DFT results

compound, space group, case, theory, remark, result
lithium scandium arsenide LiScAs, Pnma, -, r²SCAN, -, net spin moment 0.28 μ_B/atom
lanthanum nickel phosphide La₂Ni₁₂P₅, P2₁/m, -, r²SCAN, -, volumetric mass density 7.60 g/cm3; energy above the lowest-energy combination of other phases 0 meV atom⁻¹; cohesive energy per atom 4.96 eV per atom; total DOS at the Fermi energy 0.67 per eV per atom
In₄SiS₄, I4̄, -, HSE06, -, calculated E_g^dir 2.13 eV
magnesium carbodiimide (MgCN₂), R3̄m, -, r²SCAN+rVV10, -, "lowest optic-mode frequency ω_opt,min 263 cm⁻¹; maximum zone-center phonon frequency with LO-TO splitting 2286 cm⁻¹; total hyperbolic bandwidth 329 cm⁻¹"
KPt₂B₂C, I4/mmm, -, "a learned potential, which relaxed it where DFT didn't", -, V (MLIP-relaxed) 13.14 Å³/atom; ML-potential formation energy at its own relaxed geometry -0.009 eV per atom; ML-predicted energy above hull at the ML-relaxed geometry 237 meV atom⁻¹
KLiNb2O6, R3, -, r²SCAN, -, calculated E_g^dir 3.28 eV
KZn₄Sb₃O₁₂, R3, -, r²SCAN, -, net spin moment 0.00 μ_B/atom
zinc aluminum selenide (ZnAl₂Se₄), Pmm2, "gap: HSE06, wavelength: 589, thickness: 500", "r²SCAN with independent particles and HSE06's gap, at 589 nm", -, n at 589 nm (for ħω < direct E_g) 2.53; birefringence Δn at 589 nm for a photon energy below the direct gap 0.028
B19 TiPd, Pmma, -, r²SCAN, the magnetic order is undecided, largest atom-resolved magnetic moment 0.70 Bohr magnetons; magnetization 0.00 T; absolute spin polarisation at the Fermi level 0.0 %; energy of the lowest non-ferromagnetic order relative to the ferromagnetic state -2 meV per magnetic atom
SrZnO2, P3121, -, r²SCAN, -, volumetric mass density 5.06 g/cm3; energy above the lowest-energy combination of other phases 27 meV atom⁻¹; cohesive energy per atom 4.53 eV per atom
NaMgBO₃, C2/c, -, "PBEsol, of the electrons alone, at long wavelengths", -, real part of the refractive index 1.665; birefringence δ 0.079
CaZn intermetallic, Pm3̄m, -, r²SCAN, -, E_form -0.23 eV per atom
lead antimonide Pb₃Sb₂, R3̄m, -, r²SCAN+rVV10, -, net spin moment 0.00 μ_B/atom
cadmium tetrahydroborate (Cd(BH₄)₂), I4₁/acd, -, HSE06, -, calculated E_g^dir 5.55 eV
Ba₃Ge₄Te, I4/mcm, -, r²SCAN, -, volumetric mass density 5.09 g/cm3; energy above the lowest-energy combination of other phases 34 meV atom⁻¹; cohesive energy per atom 3.96 eV per atom
BaAlSiH, P3m1, -, HSE06, -, atomic volume 21.0 Å³/atom
Ba₃SnSe₃S, R3m, -, r²SCAN, -, net spin moment 0.00 μ_B/atom
AgGe2SbTe4, R3m, -, r²SCAN+rVV10, -, net spin moment 0.00 μ_B/atom
Ru3Al2B2, Cmmm, -, time-dependent r²SCAN, -, energy of the dominant peak in the electron energy-loss spectrum from time-dependent DFT 24.6 eV
rock-salt calcia, Fm3̄m, -, r²SCAN+rVV10, -, net spin moment 0.00 μ_B/atom
Ra2AuPb, Fm-3m, -, isotropic Eliashberg theory in PBEsol, -, superconducting critical temperature T_c from the isotropic Eliashberg equations 0.4 K
Cu2CdGeS4, Pc, -, r²SCAN+rVV10, -, lowest Γ-point optical vibrational wavenumber 51 cm⁻¹; maximum zone-center phonon frequency with LO-TO splitting 392 cm⁻¹
platinum zinc silicide PtZnSi, F4̄3m, compare: structure, RPBE, -, volume calculated with the RPBE functional 17.10 Å³/atom; ΔE_f (RPBE) -0.410 eV per atom
BaRhP, P213, -, r²SCAN, -, E_form -1.13 eV per atom
Zr₆ZnBi₂ intermetallic, P6̄2m, -, r²SCAN, -, volumetric mass density 8.36 g/cm3; energy above the lowest-energy combination of other phases -44 meV atom⁻¹; cohesive energy per atom 4.88 eV per atom; total DOS at the Fermi energy 0.46 per eV per atom
sodium hydrogen phosphoramidate (NaPO₃NH₃), P6₃, -, HSE06, -, calculated electronic band gap 7.06 eV
bismuth molybdenum oxide Bi₂MoO₆, Aea2, -, r²SCAN, -, ε_∞ 5.97
SrPd9SbP4, P63mc, -, r²SCAN, -, E_form -0.59 eV per atom
cesium copper selenide CsCu₃Se₂, P3̄m1, -, HSE06, -, calculated E_g^dir 2.96 eV; volumetric mass density 4.24 g/cm3; energy above the lowest-energy combination of other phases -28 meV atom⁻¹
Bi2TeO6, P21/c, -, r²SCAN+D4, -, E_form -1.33 eV per atom
ordered Ba₁.₅Sr₀.₅Pd, P3̄m1, -, GGA-PBEsol, -, atomic volume 41.8 Å³/atom
lithium copper silicide LiCu₂Si, Fm3̄m, -, anisotropic Eliashberg theory in PBEsol, -, critical temperature within the anisotropic Migdal–Eliashberg formalism 0.0 K